Calculated properties

orthorhombic strontium zirconium selenide [Pnma, no. 62]
functional: DFT-PBEsol
cell volume per atom: 24.9 Å3/atom

L12 CrPd3 [Pm-3m, no. 221], neutral H in an interstitial position, simulation box of 32 atoms
functional: DFT (r2SCAN)
largest displacement of a host atom: 0.080 angstrom

trigonal SrSn2Ge2 [P-3m1, no. 164]
functional: r²SCAN+rVV10
density of states within about 0.2 eV of the Fermi energy: 0.240 states/eV per atom

orthorhombic La4Pt3Zn [Pmm2, no. 25], Hg dopant on a Zn site, site fraction 1/4
functional: vdW-DF3-opt1
remark: doubtful: it includes the strain energy of another functional's geometry
substitutional energy: -0.32 eV

(110)-oriented monoclinic Pd2Au8Ag surface [C2/m, no. 12], 7.8 Å thick film
functional: EAM (force field)
E_surf: 1.26 J m⁻²

trigonal Cu2Al3 [P-3m1, no. 164], Zr dopant on a Cu site, site fraction 1/18
functional: vdW-DF2
density of states within about 0.4 eV of the Fermi energy: 0.318 states/eV per atom

(101)-oriented tetragonal YGeS surface [P4/nmm, no. 129], 10.3 Å thick film
functional: optB86b-vdW
remark: doubtful: it includes the strain energy of another functional's geometry
E_surf: 1.08 J m⁻²

cubic CaLa3Se4 [Pm-3m, no. 221], neutral antisite Se on the Ca sublattice, 32-atom simulation cell, with respect to the elemental phases
functional: PET-OMAD-S (machine-learned potential)
formation energy E_f: 1.11 eV

(001)-oriented monoclinic NaGaAs surface [C2/m, no. 12], 14.2 Å thick film
functional: HISS
remark: doubtful: it includes the strain energy of another functional's geometry
E_surf: 0.23 J m⁻²

(001)-oriented tetragonal LuAgTe2 surface [P-421m, no. 113], 9.2 Å thick film
functional: hybrid DFT (HSE06)
theoretical band gap: 2.52 eV

tetragonal CrMn2Co [P4/mmm, no. 123]
functional: DFT-PBEsol
remark: doubtful; without LO-TO splitting
top zone-centre optical mode: 308 cm^-1

(11-20)-oriented trigonal ordered Mg0.25Zn0.75Se0.75Te0.25 surface [P3m1, no. 156], 10.3 Å thick film
functional: DFT-PBEsol
E_surf: 0.33 J m⁻²

(100)-oriented tetragonal PtGaSi surface [P4/nmm, no. 129], 10.2 Å thick film
functional: r²SCAN+rVV10
remark: doubtful
density of states within about 0.2 eV of the Fermi energy: 0.401 states/eV per atom

(10-10)-oriented trigonal Mo2CrRuN4 surface [P-3m1, no. 164], 12.2 Å thick film
functional: DFT-PBEsol
remark: doubtful: the reference from which the result counts may be unsound
E_surf: 1.84 J m⁻²

orthorhombic ordered Rb0.5K0.5AuS [Amm2, no. 38], Ag dopant on an Au site, 25% Ag substitution
functional: hybrid DFT (HSE06)
theoretical largest Eg near the Fermi energy: 2.933 eV
theoretical HOMO-LUMO energy gap ΔEHL: 2.933 eV

monoclinic Ag4HgGe2S7 [Cc, no. 9], Si dopant on a Ge site (site 1 of 2), site fraction 1/4
functional: hybrid DFT (HSE06)
substitutional energy: -0.98 eV

tetragonal Ta2MoGa [P4/mmm, no. 123]
functional: BEEF-vdW
density of states within about 0.4 eV of the Fermi energy: 0.598 states/eV per atom

tetragonal NiHfP2 [P4/nmm, no. 129], Al dopant on a Ni site, site fraction 1/8
functional: DFT (LDA)
remark: doubtful: it includes the strain energy of another functional's geometry
substitutional energy: 0.89 eV

hexagonal BaAu3Ga2 [P6/mmm, no. 191], Hg dopant on an Au site, site fraction 1/18
functional: DFT (r2SCAN)
density of states within about 0.4 eV of the Fermi energy: 0.411 states/eV per atom

(010)-oriented monoclinic ordered In1.5Al0.5NAs surface [Cm, no. 8], 9.1 Å thick film
functional: DFT (r2SCAN)
CBM depth below vacuum: 4.64 eV

Pt2NiCu9 [P-3m1], (0001) surface, 12.5 Å film
functional: r²SCAN+rVV10
E_surf: 1.86 J m⁻²

(110)-oriented monoclinic Cs2SrZn2S4 surface [C2/m, no. 12], 11.8 Å thick film
functional: hybrid DFT (HSE06)
CBM depth below vacuum: 2.05 eV

(10-10)-oriented hexagonal UHg2 surface [P6/mmm, no. 191], 13.2 Å thick film
functional: PBEsol+SOC
density of states within about 0.2 eV of the Fermi energy: 1.870 states/eV per atom
largest atomic spin magnetic moment: 2.815 μB
magnitude of the largest atomic orbital magnetic moment: 2.089 μB

monoclinic Pb3CdS2Te2 [Pm, no. 6], Ag dopant on a Cd site, site fraction 1/4
functional: DFT-PBEsol
remark: doubtful
substitutional energy: 0.96 eV